Calculated properties

Ca1 F4 Hg1 (No. 123); r²SCAN; calculated density: 6.276 g/cm^3; mean nearest-neighbor separation: 2.373 Å; average nearest-neighbor distance around Ca (CN = 8): 2.366 Å; average nearest-neighbor distance around Hg (CN = 8): 2.409 Å
Re2STe3 (P-3m1); r2SCAN+rVV10; calculated density: 9.139 g/cm^3; mean nearest-neighbor separation: 2.592 Å; a: 3.538 Å; mean Re-site bond distance (CN = 6): 2.615 Å
Br6 K1 V1 (No. 12); r²SCAN; calculated density: 3.522 g/cm^3; mean nearest-neighbor separation: 2.560 Å; a: 10.19 Å; lattice parameter b: 7.473 Å; unit-cell edge length c: 8.543 Å; conventional-cell β: 124.4 °
In2 S1 Sb2 Se1 Te4 (No. 8); r2SCAN+D3(BJ); calculated density: 6.058 g/cm^3; mean nearest-neighbor separation: 2.793 Å; a: 19.99 Å; lattice parameter b: 4.120 Å; unit-cell edge length c: 7.325 Å; conventional-cell β: 95.91 °